Calculated properties

crystal & space group & case & functional & remark & result \\
\hline
Ti3Au3Zn3AlGa2 & P-1 & - & HSE06 & - & DOS within ~0.4 eV of E$_{F}$ 0.446 states/eV per atom; highest phonon frequency at q = 0 for the cell used in the calculation 336.9 cm-1; enthalpy of mixing ΔH$_{mix}$ from the Pmmm end members TiAuZnGa and TiAuZnAl 0.568 meV atom⁻¹ \\
Al$_{5}$GaLa$_{2}$ & Amm2 & point defect Si$_\text{Ga}$, 1 out of 4 & LDA & doubtful: it includes the strain energy of another functional's geometry & ΔE$_{sub}$ 0.0 eV \\
(110) Al$_{2}$RhIr surface & Fm$\bar{3}$m & 6.3 Å thick film & sX-LDA & - & work function 5.0 eV \\
(110) Al$_{2}$Rh$_{3}$W surface & P4/mmm & 12.1 Å thick film & vdW-DF-cx & doubtful: it includes the strain energy of another functional's geometry & surface formation energy 2.7 J/m² \\
(100) Ga$_{5}$Mn$_{2}$ surface & P4/mbm & 4.3 Å thick film & BEEF-vdW & - & DOS within ~0.2 eV of E$_{F}$ 0.722 states/eV per atom; largest local magnetic moment (spin contribution) 3.149 μB \\
(11$\bar{2}$0) Zn$_{2}$Cd$_{3}$SSe$_{4}$ surface & R3m & 6.2 Å thick film & optPBE-vdW & - & CBM depth below vacuum 4.3 eV \\
FrAt & Pm-3m & (110) surface, 9.9 Å film & r2SCAN & - & surface formation energy 0.1 J/m² \\
MoHfO$_{5}$ & C2/c & - & CHGNet 0.3.0+D3(BJ) (machine-learned potential) & - & Debye temperature derived from elastic moduli 265.4 K \\
(010) Ni$_{2}$CoTe$_{2}$ surface & Ibam & 10.4 Å thick film & HSE06 & - & work function 4.6 eV \\
DyCd & Pm-3m & (110) surface, 13.1 Å film & PBEsol & - & surface formation energy 0.7 J/m² \\
Ta2CN & Cmc21 & (110) surface, 8.2 Å film & mBEEF & - & work function 3.0 eV \\
Hg$_{6}$SeTe$_{5}$ & P2 & point defect In$_\text{Hg}$ (site 3 of 4), 1 out of 12 & HSE06 & - & computed widest gap in the density of states around E$_{F}$ 0.267 eV; computed occupied-unoccupied gap 0.000 eV \\
Fr2TaSCl5 & I4mm & neutral Fr vacancy, 36-atom cell & mTASK & - & total spin magnetic moment of the cell 1 μB; largest local magnetic moment (spin contribution) 0.173 μB \\
BaLaRu2Ge2 & P4mm & neutral Ge vacancy (site 1 of 2), 24-atom cell & HSE06 & doubtful: the average over energy may be far from the value at the Fermi level itself, and can even change the other way & DOS within ~0.4 eV of E$_{F}$ 0.441 states/eV per atom \\
(100) RhInO$_{3}$ surface & Pnma & 8.1 Å thick film & HSE06 & - & E$_{vac}$ − E$_{VBM}$ 6.0 eV \\
Ir$_{2}$LaB$_{2}$N & I4/mmm & point defect Pb$_\text{Ir}$, 1 out of 10 & PBEsol & - & DOS within ~0.4 eV of E$_{F}$ 0.312 states/eV per atom \\